Calculated properties

Crystal & System & Functional & Remark & σ(E$_{f}$) at the most stable site across samples, q = +1 [eV] & s.d. across samples of the lowest-energy-site defect formation energy (charge state -1, hydride-only data for charge state -1) [eV] \\
\hline
H interstitial defect in a low-density amorphous InGaZnO$_{4}$ network (5.24 g cm⁻³) & electron chemical potential at the CBM, ½H$_{2}$ as the reservoir & r²SCAN & a learned potential made the glass; not checked against measurements & 0.11 & 0.21 \\